{"formula": "a-SiBCN containing 8 at.% H (Si28B24N54C8H10 cell)", "case": "one CH4 molecule", "xc": "rev-vdW-DF2 on r2SCAN+rVV10 geometries", "remark": "not checked against measurements; the glass is a bond-switching model; for the intact gas, which may also react with the glass; in some cells counted from a lower form of the glass", "activation energy for diffusion, from the most stable site to the top of the easiest path through the glass (median of 5 cells) [eV]": 2.40}
{"formula": "a-Al2SiO5", "case": "one Ar atom", "xc": "PBE0-D3(BJ) on r2SCAN+rVV10 geometries", "remark": "not checked against measurements; a learned potential made the glass; in some cells counted from a lower form of the glass", "activation energy for diffusion, from the most stable site to the top of the easiest path through the glass (median of 5 cells) [eV]": 3.06}
{"formula": "trigonally bonded (sp²) a-BN", "case": "one Ne atom, at the bottleneck found in one amorphous cell, encircled by 6 B and 6 N atoms, centered 1.88 Å from the closest unperturbed network atom, Ne and B making the closest contact at 2.17 Å", "xc": "PBE0-D3(BJ) on r2SCAN+rVV10 geometries", "remark": "not checked against measurements; the glass is a bond-switching model; counted from a lower form of the glass", "activation energy for diffusion, from the most stable site to the top of the easiest path through the glass [eV]": 3.19}
{"formula": "a-Si:H (10% H, H12Si108 cell)", "case": "one NH3 molecule", "xc": "r2SCAN on r2SCAN+rVV10 geometries", "remark": "not checked against measurements; a learned potential made the glass; for the intact gas, which may also react with the glass; in some cells the gas only turns or shifts at the saddle, or the barrier is only a lower bound for its path, or a lower path may be missing, or the top is approximate, as no saddle converged, or what the saddle joins is unconfirmed, or another electronic state may be lower, or counted from a lower form of the glass", "activation energy for diffusion, from the most stable site to the top of the easiest path through the glass (median of 5 cells) [eV]": 3.90}
{"formula": "organosilica glass (SiCOH) with Si:CH3 = 3:1 (model composition Si30C10O55H30)", "case": "one CO molecule, at the limiting aperture of a single model cell, centered 1.69 Å from the closest atom of the undeformed glass, with a nearest contact of 2.41 Å from diffusant O to network H", "xc": "r2SCAN+rVV10", "remark": "not checked against measurements; the glass is a bond-switching model; a lower site may be missing", "activation energy for diffusion, from the most stable site to the top of the easiest path through the glass [eV]": 0.66}
{"formula": "a-AlN", "case": "one Ne atom, at the bottleneck found in one amorphous cell, encircled by 4 Al and 4 N atoms, centered 1.85 Å from the closest unperturbed network atom, Ne and Al making the closest contact at 1.99 Å", "xc": "r2SCAN+rVV10", "remark": "not checked against measurements; a learned potential made the glass; bonds of the glass change; counted from a lower form of the glass", "activation energy for diffusion, from the most stable site to the top of the easiest path through the glass [eV]": 2.78}
{"formula": "a-Al2O3", "case": "one Ar atom, at the bottleneck found in one amorphous cell, encircled by 6 Al and 6 O atoms, centered 1.42 Å from the closest unperturbed network atom, Ar and Al making the closest contact at 2.45 Å", "xc": "r2SCAN+rVV10", "remark": "not checked against measurements; a learned potential made the glass; bonds of the glass change; counted from a lower form of the glass", "activation energy for diffusion, from the most stable site to the top of the easiest path through the glass [eV]": 3.19}